According to r2SCAN+rVV10, AlMe3 adsorbed on fluorinated α-Al2O3(0001), with 5.1 terminal F and 5.1 bridging F per nm² (coverage 0.73 per nm², intact) (remark: partly dissociated, with a bond stretched by over 18%; at best metastable, as a reacted form is lower in r2SCAN+rVV10) has a deformation energy of the surface of 2.04 eV, a molecular deformation energy on adsorption of 2.25 eV, an adsorbate-surface interaction energy E$_{int}$ at the adsorbed geometry of -6.00 eV and a nonlocal dispersion component of E$_{ads}$ of -0.34 eV. At the r2SCAN+rVV10 level, HfCl$_{4}$ adsorbate on a bare silicon (100) substrate, p(2×2) buckled-dimer surface (molecular adsorption, coverage 0.85 nm⁻²) (remark: at best metastable, as a reacted form is lower in r2SCAN+rVV10) shows a deformation energy of the surface of 0.54 eV, a molecular deformation energy on adsorption of 1.55 eV, an adsorbate-surface interaction energy E$_{int}$ at the adsorbed geometry of -3.70 eV, a nonlocal dispersion component of E$_{ads}$ of -0.41 eV, a ΔZPE of adsorption of 0.02 eV and an ω$_{max}$ of the adsorbate (harmonic) of 372 1/cm. According to r2SCAN+rVV10, CHF$_{3}$ adsorbate on non-crystalline SiO$_{2}$ with an areal density of 4.1 OH groups per nm² (molecular adsorption, coverage 0.69 nm⁻²) (remark: one small patch, and a learned potential made the glass; the surface is metastable, as it has a lower form) has a deformation energy of the surface of 0.02 eV, a molecular deformation energy on adsorption of 0.00 eV, an adsorbate-surface interaction energy E$_{int}$ at the adsorbed geometry of -0.44 eV, a nonlocal dispersion component of E$_{ads}$ of -0.23 eV, a ΔZPE of adsorption of 0.01 eV and an ω$_{max}$ of the adsorbate (harmonic) of 3112 1/cm. According to r2SCAN+rVV10, adsorbed SiCl$_{2}$ on a bare monoclinic HfO$_{2}$ (-111) surface (molecular adsorption, coverage 0.76 nm⁻²) (remark: a bond of the surface opens) has a deformation energy of the surface of 6.90 eV, a molecular deformation energy on adsorption of 0.06 eV, an adsorbate-surface interaction energy E$_{int}$ at the adsorbed geometry of -8.32 eV, a nonlocal dispersion component of E$_{ads}$ of -0.31 eV, a ΔZPE of adsorption of 0.10 eV and an ω$_{max}$ of the adsorbate (harmonic) of 1029 1/cm. At the r2SCAN+rVV10 level, Ti(OiPr)4 adsorbed on TiN(111), with a full layer of O in the places of the next N, and H on one O in three (molecular adsorption, coverage 0.62 nm⁻²) (remark: an idealized termination) shows a deformation energy of the surface of 0.80 eV, a molecular deformation energy on adsorption of 1.06 eV, an adsorbate-surface interaction energy E$_{int}$ at the adsorbed geometry of -3.95 eV and a nonlocal dispersion component of E$_{ads}$ of -1.06 eV. At the r2SCAN+rVV10 level, HBr/Al(111), clean surface (molecular adsorption, coverage 0.91 nm⁻²) (remark: at best metastable, as a reacted form is lower in r2SCAN+rVV10) shows a deformation energy of the surface of -0.01 eV, a molecular deformation energy on adsorption of 0.02 eV, an adsorbate-surface interaction energy E$_{int}$ at the adsorbed geometry of -0.24 eV, a nonlocal dispersion component of E$_{ads}$ of -0.10 eV, a ΔZPE of adsorption of -0.01 eV and an ω$_{max}$ of the adsorbate (harmonic) of 2164 1/cm.